crystal & space group & system & theory & result & measured \\
\hline
Ga2BP3 & P3m1 & - & DFT-r2SCAN & bulk modulus 104 GPa & - \\
TiSiO4 & Cmmm & - & DFT-PBE & shear modulus (Hill average) 144.5 GPa; Young's modulus (Hill average) 359.9 GPa & - \\
Fe2P-type BaCl2 & - & - & PET-OMAD-S (machine-learned potential) & bulk modulus 37 GPa & BaCl2 (Pnma): bulk modulus 47.2 GPa \\
InAl3N4 & Cm & - & DFT-PBEsol & formation energy -1.07 eV per atom & - \\
Y2PN & P4/mmm & - & DFT-PBE & shear modulus (Hill average) 78.52 GPa; Young's modulus (Hill average) 188.7 GPa; elastic constant C11 206.6 GPa; elastic constant C12 64.69 GPa; elastic constant C13 44.20 GPa; elastic constant C33 230.0 GPa & - \\
Nb2Zr4CN5 & Pm & +1% biaxial strain in the (100) plane & DFT-PBEsol & lattice constant a 5.493 Å; lattice constant b 3.222 Å; lattice constant c 7.868 Å; density 7.545 g/cm³; mean distance to the nearest neighbour 2.235 Å; shortest distance from Nb to its first shell of neighbours 2.211 Å & - \\
YAlO3 & C2/m & - & MACE-MPA-0+D3(BJ) (machine-learned potential) & bulk modulus 165 GPa & YAlO3 (GdFeO3-type perovskite, Pnma): bulk modulus 192 GPa (isothermal, from high-pressure compression) \\
luzonite AlGa3As4 & P-43m & at 4 GPa & DFT-PBE & volume 22.6 Å³ per atom & - \\
SnFe4Ti2C & P4/mmm & at 4 GPa & revTPSS & volume 11.3 Å³ per atom & - \\
Sn3CdPb2Te6 & P4/mmm & +0.5% uniaxial strain along [110] & DFT-PBEsol & mean transverse strain -0.022 % & - \\
RbLaAsCl & R3m & - & HSE06@PBE & calculated smallest direct gap 2.614 eV & - \\
AgRbO & I4/mmm & on the lattice of CsAgO & DFT-PBEsol & calculated smallest direct gap 1.428 eV & - \\